At the r2SCAN level, the Hf-Ru-Ga compound HfRu4Ga3 (space group Pmmm) shows a Hf 5d contribution to N(E_F) in states per eV per Hf atom of 0.16, a Ru 4d contribution to N(E_F) in states per eV per Ru atom of 1.23, a Ga 4s contribution to N(E_F) in states per eV per Ga atom of 0.016 and a Ga 4p contribution to N(E_F) in states per eV per Ga atom of 0.15.

At the r2SCAN level, the Ba-Au-Zn compound Ba2Au5Zn5 (space group Pmmm) shows an imaginary part of the interband dielectric function at 0.5 eV of 100, an imaginary part of the interband dielectric function at 0.75 eV of 53, an imaginary part of the interband dielectric function at 1 eV of 38, an imaginary part of the interband dielectric function at 1.25 eV of 22, an imaginary part of the interband dielectric function at 1.5 eV of 17 and an imaginary part of the interband dielectric function at 2 eV of 11.

According to HSE06, the bismuth indium sulfide BiInS2 (space group P3m1) has a theoretical band gap E_g of 1.58 eV.

At the r2SCAN level, the strontium iron gallium phosphide SrFeGaP (space group P4/nmm) shows a d_NN(Fe–P) of 2.31 Å, a closest Ga–Ga contact distance of 2.71 Å and a d_NN(Sr–P) of 3.12 Å.